InGaZnO$_{4}$ in the amorphous state, Ga atom (bonded to 4 O; 3.84 Å from the defect) at an O vacancy (charge +2; the missing O was bonded to 2 In, 1 Ga and 1 Zn; nearest metals Ga at 2.1 Å, In at 2.4 Å, Zn at 2.6 Å, In at 2.8 Å and Zn at 3.2 Å) | r2SCAN (remark: not checked against measurements; a learned potential made the glass; includes a lasting rearrangement of the glass; without the cell's charged background, about 0.2 eV higher per unit of positive charge; with the core hole its sign may differ) | Ga 1s BE shift (initial state only) vs. mean Ga BE of the defect-free film 0.19 eV | initial-state contribution to the Ga 1s binding energy shift, referenced to the same atom with no defect present 0.25 eV